Simulation summary

r2SCAN predicts that germanium at the aluminum position (Ge_Al) in ScNiAl (space group No. 157) (1 in 9) has a cell parameter a of 6.840 Å, a cell length c of 3.463 Å, an average bond length at the dopant site (12 nearest neighbors) of 2.830 Å and a relative change in volume per atom of -0.466 %. r2SCAN predicts that lead at the silver position (Pb_Ag) in AgNO₃ (space group No. 18) (1 in 8) has a cell parameter a of 3.966 Å, a lattice parameter b of 6.610 Å, a cell length c of 5.152 Å, an average bond length at the dopant site (6 nearest neighbors) of 2.594 Å and a relative change in volume per atom of 2.570 %. r2SCAN predicts that tantalum at the niobium position (Ta_Nb) in Nb₃S₄ (space group No. 176) (1 in 12) has a cell parameter a of 9.638 Å, a cell length c of 3.385 Å, an average bond length at the dopant site (8 nearest neighbors) of 2.613 Å and a relative change in volume per atom of -0.075 %. r2SCAN+rVV10 predicts that Zn substituting for As (6-fold site) in α-As2Te3 (space group C2/m) (1 in 12) has a cell parameter a of 14.66 Å, a lattice parameter b of 3.996 Å, a cell length c of 9.941 Å, an average bond length at the dopant site (6 nearest neighbors) of 2.880 Å and a relative change in volume per atom of -1.313 %. r2SCAN+D3(BJ) predicts that arsenic at the tellurium position (As_Te) (site 4 of 4) in TaV₃Te₈ (space group No. 187) (1 in 24) has a cell parameter a of 3.657 Å, a cell length c of 27.07 Å, an average bond length at the dopant site (3 nearest neighbors) of 2.519 Å and a relative change in volume per atom of 0.588 %. rVV10 predicts that FeZrBr6 (space group C2/m) has a cell parameter a of 6.602 Å, a lattice parameter b of 11.44 Å and a cell length c of 6.233 Å. r2SCAN+D3(BJ) gives zirconium at the titanium position (Zr_Ti) in TiS₃ (space group No. 11) (1 in 8) a cell parameter a of 4.996 Å, a lattice parameter b of 3.430 Å, a cell length c of 8.802 Å, an average bond length at the dopant site (8 nearest neighbors) of 2.614 Å and a relative change in volume per atom of 1.812 %. r2SCAN gives selenium at the phosphorus position (Se_P) in ordered Ga₀.₇₅Al₀.₂₅P₀.₅Sb₀.₅ (space group No. 5) (1 in 8) a cell parameter a of 12.88 Å, a lattice parameter b of 5.850 Å, a cell length c of 5.850 Å, an average bond length at the dopant site (4 nearest neighbors) of 2.567 Å and a relative change in volume per atom of 1.641 %.